Calculated properties

With ωB97M-V/SMD//B3LYP-D4 with no outer waters, we obtain for [Ru(C2O4)2(H2O)2]2− in water (octahedral, singlet, ligand bound by 4 carboxyl O; ligand, in any protonation state: oxalate) a lowest Wiberg bond order from Ru to the ligand's carboxyl O of 0.32, a highest Wiberg bond order from Ru to the ligand's carboxyl O of 0.35 and a Wiberg bond order from Ru to water of 0.25.